compound & symmetry & case & theory & result \\
\hline
Al$_{3}$Sn(BO$_{3}$)$_{4}$ & R32 & Sn-119 Mossbauer data & r2SCAN & isomer shift against CaSnO3 or SnO2 (Sn) 2.75 mm/s; quadrupole splitting (Sn) 0.35 mm/s; field gradient Vzz (Sn) -4.27 ×10²¹ V/m²; field gradient's asymmetry (Sn) 0.00 \\
ZrNbSi & Pnma & - & r2SCAN & plasma frequency 3.03 eV; rms Fermi velocity 3.31 ×10⁵ m/s; resistivity times mean free path 19.2 ×10⁻¹⁶ Ω m²; lowest plasma frequency 2.55 eV; highest plasma frequency 3.68 eV; resistivity times mean free path along best axis 13.0 ×10⁻¹⁶ Ω m² \\
RbMnSb & P4/nmm & - & r2SCAN+rVV10 & elastic constant (C11) 59.7 GPa; elastic constant (C12) 5.6 GPa; elastic constant (C13) 16.0 GPa; elastic constant (C33) 36.3 GPa; elastic constant (C44) 8.7 GPa; elastic constant (C66) 23.6 GPa \\
C$_{13}$H$_{12}$BrCl$_{2}$NO$_{5}$ & P-1 & - & r2SCAN+rVV10 & quadrupole coupling size (Br) 609 MHz; highest NQR line (Br) 305 MHz \\
InGeMoO$_{6}$ & P4$_{2}$nm & - & r2SCAN+U & Neel temperature 18 K; mean field temperature 24 K; Curie Weiss temperature -23 K; magnon bandwidth 13 meV; fastest magnon speed 8.6 km/s; slowest magnon speed 4.2 km/s \\
Ag2GaBO4 & I-4 & - & r2SCAN & electron density of states mass 0.32 m_e; effective density of conduction states at 300 K 4.5e+18 per cm³; hole mass 4.2 m_e; hole density of states mass 12 m_e; effective density of valence states at 300 K 1.1e+21 per cm³; distance to the next valence band 0.15 eV \\
monoclinic Ba1 Ge1 Li2 S1 Te3 & Cm & - & r2SCAN+rVV10 shifted to the HSE06 gap & computed onset above band gap 1.04 eV; onset of direct absorption at 10 per μm 2.95 eV; direct absorption at 589 nm 0.68 per μm; efficiency of an ideal solar cell 0.5 μm thick by direct absorption 11.7 % \\
VCo$_{2}$Pt$_{6}$ & Fmmm & - & r2SCAN & computed band gap with spin-orbit coupling 0.00 eV \\
TaPt6Cu & P4/mmm & - & r2SCAN & nearest neighbours (Pt–Cu) 2.76 Å; nearest neighbours (Pt–Pt) 2.76 Å; nearest neighbours (Ta–Pt) 2.76 Å \\
Ba6Zn7F26 & C2/m & - & r2SCAN with spin–orbit coupling & r2SCAN gap with the coupling 5.30 eV \\
Li2BaAsP & I4mm & - & r2SCAN & mean electron effective mass 0.45 m_e \\
AgSc$_{5}$S$_{8}$ & F-43m & - & HSE06 & computed band gap 2.41 eV \\